| Compound | Space group | measured | Theory | Result |
|---|---|---|---|---|
| Li3VSe4 | P-43m | - | Boltzmann equation in r2SCAN+rVV10 | ratio of coherence conductivity κ_c to total lattice thermal conductivity κ_L at 300 K (BTE with the r2SCAN functional) 17.27 %; max/min LTC anisotropy at 300 K (DFT-r2SCAN + BTE) 1.00; lowest principal lattice thermal conductivity at 300 K from the phonon Boltzmann equation with r2SCAN force constants 1.00 W/(m K); average phonon linewidth-to-frequency ratio at 300 K from the Boltzmann transport equation with r2SCAN 6.05 %; average κ_lat (r2SCAN+vdW, 300 K) 1 W/(m K) |
| Sr3ZnON2 | P4/mmm | - | Boltzmann equation in r2SCAN | ratio of coherence conductivity κ_c to total lattice thermal conductivity κ_L at 300 K (BTE with the r2SCAN functional) 4.10 %; max/min LTC anisotropy at 300 K (DFT-r2SCAN + BTE) 1.03; lowest principal lattice thermal conductivity at 300 K from the phonon Boltzmann equation with r2SCAN force constants 5.43 W/(m K); average phonon linewidth-to-frequency ratio at 300 K from the Boltzmann transport equation with r2SCAN 3.01 %; average lattice thermal conductivity at 300 K from the Boltzmann transport equation with r2SCAN 5.54 W/(m K) |
| β-Al2TiO5 | - | thermal conductivity 2 W/(m K) (orthorhombic, ceramic, 293 K) | Boltzmann equation in r2SCAN | ratio of coherence conductivity κ_c to total lattice thermal conductivity κ_L at 300 K (BTE with the r2SCAN functional) 6.75 %; lowest principal lattice thermal conductivity at 300 K from the phonon Boltzmann equation with r2SCAN force constants 11.51 W/(m K); average phonon linewidth-to-frequency ratio at 300 K from the Boltzmann transport equation with r2SCAN 2.43 %; κ_l,avg at T = 300 K (r²SCAN) 12.39 W/(m K) |
| ordered Mg0.4Cd0.6Se | I-4m2, tetragonal | - | Boltzmann equation in r2SCAN | ratio of coherence conductivity κ_c to total lattice thermal conductivity κ_L at 300 K (BTE with the r2SCAN functional) 1.82 %; max/min LTC anisotropy at 300 K (DFT-r2SCAN + BTE) 1.39; lowest principal lattice thermal conductivity at 300 K from the phonon Boltzmann equation with r2SCAN force constants 4.33 W/(m K); average phonon linewidth-to-frequency ratio at 300 K from the Boltzmann transport equation with r2SCAN 1.39 %; κ_l,avg at T = 300 K (r²SCAN) 5.46 W/(m K) |
| CuBS2 | I-42d | - | Boltzmann equation in r2SCAN | ratio of coherence conductivity κ_c to total lattice thermal conductivity κ_L at 300 K (BTE with the r2SCAN functional) 2.00 %; max/min LTC anisotropy at 300 K (DFT-r2SCAN + BTE) 1.17; lowest principal lattice thermal conductivity at 300 K from the phonon Boltzmann equation with r2SCAN force constants 10.98 W/(m K); average phonon linewidth-to-frequency ratio at 300 K from the Boltzmann transport equation with r2SCAN 1.60 %; κ_l,avg at T = 300 K (r²SCAN) 11.59 W/(m K) |
| ordered CuGaSe1.5S0.5 | C2, monoclinic | - | Boltzmann equation in r2SCAN+rVV10 | ratio of coherence conductivity κ_c to total lattice thermal conductivity κ_L at 300 K (BTE with the r2SCAN functional) 1.25 %; max/min LTC anisotropy at 300 K (DFT-r2SCAN + BTE) 1.13; lowest principal lattice thermal conductivity at 300 K from the phonon Boltzmann equation with r2SCAN force constants 7.36 W/(m K); average phonon linewidth-to-frequency ratio at 300 K from the Boltzmann transport equation with r2SCAN 1.96 %; average lattice thermal conductivity at 300 K from the Boltzmann transport equation with r2SCAN 7.83 W/(m K) |
| MgZnS2 | P-4m2 | - | Boltzmann equation in r2SCAN | ratio of coherence conductivity κ_c to total lattice thermal conductivity κ_L at 300 K (BTE with the r2SCAN functional) 0.51 %; max/min LTC anisotropy at 300 K (DFT-r2SCAN + BTE) 1.26; lowest principal lattice thermal conductivity at 300 K from the phonon Boltzmann equation with r2SCAN force constants 15.10 W/(m K); average phonon linewidth-to-frequency ratio at 300 K from the Boltzmann transport equation with r2SCAN 0.96 %; average lattice thermal conductivity at 300 K from the Boltzmann transport equation with r2SCAN 17.67 W/(m K) |
| chalcopyrite ZnSiP2 | I-42d, tetragonal | - | Boltzmann equation in r2SCAN | ratio of coherence conductivity κ_c to total lattice thermal conductivity κ_L at 300 K (BTE with the r2SCAN functional) 0.58 %; max/min LTC anisotropy at 300 K (DFT-r2SCAN + BTE) 1.01; minimum over directions of the r2SCAN lattice thermal conductivity (LTC) at 300 K 27.7 W/(m K); average phonon linewidth-to-frequency ratio at 300 K from the Boltzmann transport equation with r2SCAN 0.62 %; average lattice thermal conductivity at 300 K from the Boltzmann transport equation with r2SCAN 27.73 W/(m K) |